Simulation summary

When amorphous La70Ba20Hf10 oxide is calculated with r²SCAN+rVV10 (remark: a learned potential made the glass), the mass density (ρ) is 6.286 g/cc, the modulus of elasticity in tension is 69.1 GPa, the mean cation coordination number is 6.27, the avg. bond length is 2.473 Å and the energy of formation from the elements is -3.54 eV per atom.
We ran r²SCAN+rVV10 on glassy CaO–SiO2–Al2O3 (44.7 mol% CaO, 37.6 mol% SiO2, 17.6 mol% Al2O3) (remark: a learned potential made the glass) and found that its mass density (ρ) is 2.843 g/cc, its modulus of elasticity in tension is 82.7 GPa, its mean cation coordination number is 4.84, its avg. bond length is 2.034 Å and its energy of formation from the elements is -3.23 eV per atom.
We ran r²SCAN+rVV10 on amorphous Zn53Si30W17 oxide (remark: a learned potential made the glass) and found that its mass density (ρ) is 4.705 g/cc, its modulus of elasticity in tension is 64.9 GPa, its mean cation coordination number is 4.28, its avg. bond length is 1.850 Å and its energy of formation from the elements is -2.22 eV per atom.
When amorphous Si79Al21 oxide is calculated with r2SCAN (remark: a learned potential made the glass), the low-frequency dielectric constant is 4.25.
When glassy SiO2-Y2O3 (molar ratio 96.4:3.6) is calculated with r²SCAN with HSE06's shift (remark: a learned potential made the glass), the theoretical Tauc gap energy E_T is 6.72 eV and the index of refraction (n) for 633 nm light is 1.486.
When amorphous As33Ge30Te37 is calculated with r²SCAN+rVV10 (remark: a learned potential made the glass), the mass density (ρ) is 5.297 g/cc, the modulus of elasticity in tension is 27.9 GPa, the average CN is 2.94, the avg. bond length is 2.588 Å and the energy of formation from the elements is 0.0859 eV per atom.
We ran r²SCAN+rVV10 on BSiOxNy glass (B:Si = 50:50, O:N = 72:28) (remark: a learned potential made the glass) and found that its mass density (ρ) is 2.200 g/cc, its modulus of elasticity in tension is 70.3 GPa, its mean cation coordination number is 3.46, its avg. bond length is 1.551 Å and its energy of formation from the elements is -2.17 eV per atom.
When glassy Te57Ge15Si15Se13 is calculated with r2SCAN (remark: a learned potential made the glass), the low-frequency dielectric constant is 14.1.